Simulation summary

With r²SCAN, we obtain for Ta solute at the Σ13 (510)/[001] symmetrical tilt grain boundary of bcc Mo (one solute atom per 0.76 nm²) (remark: only its sign was checked against measurements) a Rice-Wang embrittlement energy per solute atom, signed negative for embrittlers and positive for cohesion enhancers, solute not redistributed after cleavage of 0.64 eV and a ΔW_sep per unit area, no solute redistribution after cleavage of 0.14 J m-2.
With RPBE, we obtain for P substituting for Mo at the coincidence interface of tetragonal MoSi2(110) with Ta-terminated WC-type TaN(0001) (one solute atom per 0.71 nm², matched at 4:9 surface cells, rotated by 0.1°, TaN strained by 2.8% and 2.5%) (remark: the same calculation in r2SCAN missed its lab check; an idealized interface, with no sites tried inside the TaN; the conductor would break within itself first) a Rice-Wang change in work of separation per solute atom, solute on the TaN fracture surface (negative if embrittling) of -3.00 eV.
Calculations on Ag solute at a Σ17 [001](410) symmetric tilt GB in fcc Cu (one solute atom per 0.79 nm²) with RPBE (remark: only its sign in r2SCAN was checked against measurements) yield a Rice-Wang embrittlement energy per solute atom, signed negative for embrittlers and positive for cohesion enhancers, solute not redistributed after cleavage of 0.11 eV.
Calculations on interstitial C at the coincidence interface of Al-terminated θ-CuAl2(001) with O-terminated α-quartz SiO2(0001) (one solute atom per 1.08 nm², matched at 3:5 surface cells, rotated by 15°, SiO2 strained by 3.5% and -0.4%) with GGA-PBEsol (remark: the same calculation in r2SCAN missed its lab check; an idealized interface, with no sites tried inside the SiO2; the partner has distorted; the conductor would break within itself first; the fracture surfaces are metastable; the bare oxygen-rich face may have a lower form) yield a Rice-Wang change in work of separation per solute atom, solute on the CuAl2 fracture surface (negative if embrittling) of 0.71 eV.
Calculations on the Σ3 (111)[1-10] symmetric tilt CSL boundary in CsCl-type NiAl with Ni substituted by Mn (one solute atom per 0.57 nm²) with RPBE (remark: not checked against measurements) yield a free-surface minus interface segregation energy per solute atom (Rice-Wang, negative = embrittling), with the most stable site on either fracture surface of -0.14 eV.
Calculations on hcp Ru (21-31) twin boundary, Si segregant (one solute atom per 0.93 nm²) with RPBE (remark: only its sign in r2SCAN was checked against measurements) yield a Rice-Wang embrittlement energy per solute atom, signed negative for embrittlers and positive for cohesion enhancers, solute not redistributed after cleavage of -0.09 eV.
Calculations on interfacial O in the Cu(111)/Ta-TaN(0001) coincidence interface (Ta-terminated TaN, WC structure type) (one solute atom per 0.66 nm², matched at 4:3 surface cells, rotated by 30°, TaN strained by -0.6% and -0.6%) with RPBE (remark: the same calculation in r2SCAN missed its lab check; an idealized interface, with no sites tried inside the TaN; the conductor would break within itself first) yield a Rice-Wang embrittlement energy per solute atom, signed negative for embrittlers and positive for cohesion enhancers, solute ending up on the Cu fracture surface of 0.88 eV.
Calculations on Th at the Ir/TiN coincidence phase boundary with (111) planes facing each other and Ti-terminated TiN (one solute atom per 1.02 nm², matched at 16:13 surface cells, rotated by 13.9°, TiN strained by 0.8% and 0.8%) with RPBE (remark: the same calculation in r2SCAN missed its lab check; an idealized interface, with no sites tried inside the TiN; the conductor would break within itself first) yield a Rice-Wang embrittlement energy per solute atom, signed negative for embrittlers and positive for cohesion enhancers, solute ending up on the Ir fracture surface of -3.24 eV.
Calculations on Cu on the Al site at the coincidence interface between Al3Sc(111) and Ti-terminated TiN(111) (one solute atom per 0.87 nm², matched at 1:4 surface cells, rotated by 0°, TiN strained by -3.4% and -3.4%) with r²SCAN (remark: this method missed its lab check; an idealized interface, with no sites tried inside the TiN; the conductor would break within itself first) yield a Rice-Wang change in work of separation per solute atom, solute on the Al3Sc fracture surface (negative if embrittling) of 0.27 eV and a segregation-induced change in W_sep per unit area (solute staying on the Al3Sc fracture surface) of 0.05 J m-2.
With GGA-PBEsol, we obtain for Ti-site Co at the (011) twin boundary in the C54 phase of TiSi2 (one solute atom per 1.13 nm², with a the shortest axis and c the longest) (remark: not checked against measurements) a free-surface minus interface segregation energy per solute atom (Rice-Wang, negative = embrittling), with the most stable site on either fracture surface of -1.67 eV.
With RPBE, we obtain for Ni at the Σ9 (221)[1-10] symmetric tilt grain boundary in fcc Ag (one solute atom per 0.76 nm²) (remark: only its sign in r2SCAN was checked against measurements) a free-surface minus interface segregation energy per solute atom (Rice-Wang, negative = embrittling), with the most stable site on either fracture surface of 0.05 eV.
With GGA-PBEsol, we obtain for Rh(O) Σ11 (113)/[1-10] symmetric tilt grain boundary, fcc Rh host with O at the boundary (one solute atom per 0.84 nm²) (remark: only its sign in r2SCAN was checked against measurements) a free-surface minus interface segregation energy per solute atom (Rice-Wang, negative = embrittling), with the most stable site on either fracture surface of -3.00 eV.
Calculations on the Zn_Si substitutional defect at the (110) twin boundary in MnP-type NiSi (one solute atom per 0.68 nm²) with GGA-PBEsol (remark: not checked against measurements; the fracture surfaces are metastable) yield a free-surface minus interface segregation energy per solute atom (Rice-Wang, negative = embrittling), with the most stable site on either fracture surface of 0.00 eV.
Calculations on the NiAl(110)/O-terminated α-quartz SiO2(0001) coincidence interface with Mn substituted on Ni sites (one solute atom per 1.74 nm², matched at 15:8 surface cells, rotated by 30°, SiO2 strained by 2.9% and 0.8%) with GGA-PBEsol (remark: the same calculation in r2SCAN missed its lab check; an idealized interface, with no sites tried inside the SiO2; the partner has distorted; the conductor would break within itself first; the fracture surfaces are metastable; the bare oxygen-rich face may have a lower form) yield a Rice-Wang change in work of separation per solute atom, solute on the NiAl fracture surface (negative if embrittling) of -0.43 eV.
With GGA-PBEsol, we obtain for interstitial O at the Σ3 (112)[1-10] symmetric tilt grain boundary in fluorite CoSi2 (one solute atom per 1.04 nm²) (remark: not checked against measurements; the fracture surfaces are metastable) a free-surface minus interface segregation energy per solute atom (Rice-Wang, negative = embrittling), with the most stable site on either fracture surface of -1.19 eV.
Calculations on P-for-Cu substitution at the (112)[1-10] symmetric tilt grain boundary in the θ phase CuAl2 (one solute atom per 0.83 nm²) with RPBE (remark: not checked against measurements; the fracture surfaces are metastable) yield a free-surface minus interface segregation energy per solute atom (Rice-Wang, negative = embrittling), with the most stable site on either fracture surface of -1.33 eV.
Calculations on interstitial N at the coincidence interface of B20 CoSi(001) with TiN(001) (one solute atom per 0.77 nm², matched at 4:9 surface cells, rotated by 0°, TiN strained by -2.4% and -2.4%) with RPBE (remark: the same calculation in r2SCAN missed its lab check; an idealized interface, with no sites tried inside the TiN; the interface was relaxed in a higher electronic state; the host has moments that may be an artifact) yield a Rice-Wang change in work of separation per solute atom, solute on the TiN fracture surface (negative if embrittling) of 1.37 eV.
With GGA-PBEsol, we obtain for N at the coincidence interface of Cu(111) with O-terminated α-quartz SiO2(0001) (one solute atom per 0.66 nm², matched at 4:1 surface cells, rotated by 0°, SiO2 strained by 2.8% and 2.8%) (remark: the same calculation in r2SCAN missed its lab check; an idealized interface, with no sites tried inside the SiO2; the conductor would break within itself first; the bare oxygen-rich face may have a lower form) a Rice-Wang embrittlement energy per solute atom, signed negative for embrittlers and positive for cohesion enhancers, solute ending up on the Cu fracture surface of -1.06 eV.
With RPBE, we obtain for Mg at the coincidence interface of Mo(110) with β-Si3N4(0001) (one solute atom per 1.05 nm², matched at 15:2 surface cells, rotated by 19.5°, Si3N4 strained by 3.6% and 1.5%) (remark: the same calculation in r2SCAN missed its lab check; an idealized interface, with no sites tried inside the Si3N4; the fracture surfaces are metastable) a Rice-Wang embrittlement energy per solute atom, signed negative for embrittlers and positive for cohesion enhancers, solute ending up on the Mo fracture surface of -0.07 eV.
With RPBE, we obtain for interstitial H at the coincidence interface of C54 TiSi2(001) with Ta-terminated WC-type TaN(0001) (one solute atom per 1.38 nm², matched at 7:19 surface cells, rotated by 4.2°, TaN strained by -1.2% and -1.8%, with a the shortest axis and c the longest) (remark: the same calculation in r2SCAN missed its lab check; an idealized interface, with no sites tried inside the TaN; the conductor would break within itself first) a Rice-Wang change in work of separation per solute atom, solute on the TiSi2 fracture surface (negative if embrittling) of -0.15 eV.
Calculations on Ni at the Cu/TiN coincidence phase boundary with (111) planes facing each other and N-terminated TiN (one solute atom per 0.66 nm², matched at 4:3 surface cells, rotated by 30°, TiN strained by -2.4% and -2.4%) with GGA-PBEsol (remark: the same calculation in r2SCAN missed its lab check; an idealized interface, with no sites tried inside the TiN) yield a Rice-Wang change in work of separation per solute atom, solute on the TiN fracture surface (negative if embrittling) of -0.12 eV.
With GGA-PBEsol, we obtain for Cl on the Al sublattice at the Σ9 (221)[1-10] symmetric tilt GB of CsCl-ordered RuAl (one solute atom per 0.80 nm²) (remark: not checked against measurements) a Rice-Wang embrittlement energy per solute atom, signed negative for embrittlers and positive for cohesion enhancers, solute not redistributed after cleavage of -2.45 eV.
With RPBE, we obtain for Ni at the Σ9 (114)[1-10] symmetric tilt grain boundary in bcc W (one solute atom per 0.85 nm²) (remark: only its sign in r2SCAN was checked against measurements) a free-surface minus interface segregation energy per solute atom (Rice-Wang, negative = embrittling), with the most stable site on either fracture surface of -0.58 eV.
With r²SCAN, we obtain for Si at the Al Σ3 (112)[1-10] symmetric tilt GB (fcc) (one solute atom per 0.78 nm²) (remark: only its sign was checked against measurements) a Rice-Wang embrittlement energy per solute atom, signed negative for embrittlers and positive for cohesion enhancers, solute not redistributed after cleavage of 0.06 eV and a ΔW_sep per unit area, no solute redistribution after cleavage of 0.01 J m-2.
Calculations on S at the Mo(110)/TiN(001) coincidence interface (one solute atom per 0.84 nm², matched at 12:10 surface cells, rotated by 26.2°, TiN strained by -1.9% and -4.1%) with r²SCAN (remark: this method missed its lab check; an idealized interface, with no sites tried inside the TiN; the fracture surfaces are metastable) yield a Rice-Wang embrittlement energy per solute atom, signed negative for embrittlers and positive for cohesion enhancers, solute ending up on the Mo fracture surface of -1.70 eV and a ΔW_sep (solute on the Mo fracture surface) of -0.32 J m-2.
With RPBE, we obtain for substitutional Cl on Ru sites at the RuAl(110)/TaN(0001) interface (WC-type TaN, Ta-terminated) (one solute atom per 1.51 nm², matched at 6:10 surface cells, rotated by 24.7°, TaN strained by 1.6% and -0.5%) (remark: the same calculation in r2SCAN missed its lab check; an idealized interface, with no sites tried inside the TaN; the conductor would break within itself first) a Rice-Wang change in work of separation per solute atom, solute on the RuAl fracture surface (negative if embrittling) of -3.93 eV.
With r²SCAN, we obtain for N impurity in the Σ5 (001) twist GB of fcc Ir (one solute atom per 0.74 nm²) (remark: only its sign was checked against measurements) a Rice-Wang embrittlement energy per solute atom, signed negative for embrittlers and positive for cohesion enhancers, solute not redistributed after cleavage of -2.11 eV and a ΔW_sep per unit area, no solute redistribution after cleavage of -0.46 J m-2.
Calculations on an C atom in an interstitial site at the Σ11 (113) symmetric tilt grain boundary with tilt axis [1-10] in fluorite NiSi2 (one solute atom per 0.72 nm²) with r²SCAN (remark: not checked against measurements) yield a free-surface minus interface segregation energy per solute atom (Rice-Wang, negative = embrittling), with the most stable site on either fracture surface of 0.00 eV, an areal change in separation energy caused by the solute, for the most favorable site on either fracture surface of 0.00 J m-2 and a free surface segregation energy E_seg (bulk NiSi2 interstitial reference, solute in its lowest-energy site on either fracture surface, exothermic negative) of -2.17 eV.
With GGA-PBEsol, we obtain for interstitial O at the (211) twin boundary in C11b WSi2 (one solute atom per 0.85 nm²) (remark: not checked against measurements) a Rice-Wang embrittlement energy per solute atom, signed negative for embrittlers and positive for cohesion enhancers, solute not redistributed after cleavage of -2.37 eV.
Calculations on interstitial fluorine at the Σ = 5 (310)[001] symmetrical tilt grain boundary in Al3Sc (L12 structure) (one solute atom per 1.06 nm²) with GGA-PBEsol (remark: not checked against measurements) yield a Rice-Wang embrittlement energy per solute atom, signed negative for embrittlers and positive for cohesion enhancers, solute not redistributed after cleavage of -1.12 eV.
With r²SCAN, we obtain for Cl segregant at the Al-terminated Cu(111)/α-Al2O3(0001) coincidence interface (one solute atom per 0.72 nm², matched at 13:4 surface cells, rotated by 13.9°, Al2O3 strained by -4.2% and -4.2%) (remark: this method missed its lab check; an idealized interface, with no sites tried inside the Al2O3; the cell's two interfaces act on each other across the thin layer; the fracture surfaces are metastable) a Rice-Wang embrittlement energy per solute atom, signed negative for embrittlers and positive for cohesion enhancers, solute ending up on the Cu fracture surface of -3.48 eV and a ΔW_sep (solute on the Cu fracture surface) of -0.77 J m-2.
Calculations on Al at the Cu(111)/3C-SiC(111) coincidence interface with Si-terminated SiC (one solute atom per 0.72 nm², matched at 13:9 surface cells, rotated by 13.9°, SiC strained by -1.4% and -1.4%) with RPBE (remark: the same calculation in r2SCAN missed its lab check; an idealized interface, with no sites tried inside the SiC; the conductor would break within itself first) yield a Rice-Wang embrittlement energy per solute atom, signed negative for embrittlers and positive for cohesion enhancers, solute ending up on the Cu fracture surface of -0.02 eV.